DFT results

amorphous HfO2 with 6.7 OH per nm², band of the bend of OH bonded to two Hf (the highest in wavenumber of 6 such; one mode per cell) at the reacting site before the step O-H* + O-HfCl3* → (O)2HfCl2* + HCl (earlier: HfCl4 binds at O-H and loses Cl as HCl), 1.2 nm² cell / r²SCAN+rVV10 (remark: not checked against measurements; one small patch, and a learned potential made the glass) / absolute IR intensity A per cell (E-field perpendicular to the surface) 5.1 km/mol
Q³ α-cristobalite SiO$_2$(101) surface (4.9 SiOH nm⁻²), band of the Si-O stretch of OH bonded to Si (mixed with the bend of OH bonded to Si; motion of the slab's own bonds; 6 modes per cell) at the reacting site before the step O-SiMe3* + Si2Cl6 → O-Si(SiCl3)Cl2* + SiMe3Cl (earlier: SiMe3(NMe2) binds at O-H and loses NMe2 as HNMe2; SiCl3 = trichlorosilyl), 1.6 nm² cell / r²SCAN+rVV10 (remark: not checked against measurements) / absolute IR intensity A per cell (E-field perpendicular to the surface) 500 km/mol
H–Si(100)(2×1) with one Si–H bond per dimer atom, band of the rock of CH3 bonded to C (mixed with the C-C stretch of CH3 bonded to C; rock of CH3 bonded to N; the lower in wavenumber of 2 such; 3 modes per cell) at the reacting site after the step Si-H* + Hf(NEtMe)4 → Si-Hf(NEtMe)3* + HNEtMe, 1.2 nm² cell / DFT-PBEsol (remark: not checked against measurements; the product may have lower forms; rough, from few k-points) / IR intensity per cell summed over both in-plane directions 3.8 km/mol
bare (110)-oriented Mo, band of the symmetric Mo-C stretch of CH2 bonded to C and two Mo (mixed with the skeletal bend at CH2 bonded to C and three Mo; one mode per cell) at the reacting site after the step Et* → CH2=CH2* + H* (earlier: Et is adsorbed alone), 1.1 nm² cell / DFT-PBEsol (remark: not checked against measurements; the product may have lower forms) / absolute IR intensity A per cell (E-field perpendicular to the surface) 0.0 km/mol